Calculated properties

When Na$_{3}$ScMoO$_{5}$ [C2/m, no. 12] is calculated with r²SCAN, the density is 4.17 g/cm³, the energy above competing phases is 53 meV/atom and the cohesive energy is 5.11 eV/atom.

We ran r²SCAN on KVN$_{2}$ [I$\bar{4}$2d, no. 122] and found that its density is 3.09 g/cm³, its energy above competing phases is -193 meV/atom and its cohesive energy is 4.71 eV/atom.